Simulation summary

Zn15GeO16 [Cm]
functional: B3LYP
calculated band gap in the presence of spin-orbit coupling: 2.45 eV
ρ: 5.46 g/cm³
signed distance to the hull of all other phases (positive above): 48 meV atom⁻¹

Sr3Ir2O7 [P2/c]
functional: r2SCAN
V/N: 13.2 A^3/atom

KGa2PS6 [P1, no. 1]
functional: derived from HSE06, and from the study of self-trapping (r²SCAN, with the carrier's self-interaction removed), with any spin-orbit correction
calculated bandgap with any SOC correction, minus the depth of the hole polaron level: 2.97 eV

Y4CoGa3 intermetallic [Pmm2, no. 25]
functional: r2SCAN
shear elastic modulus: 35 GPa
E: 90 GPa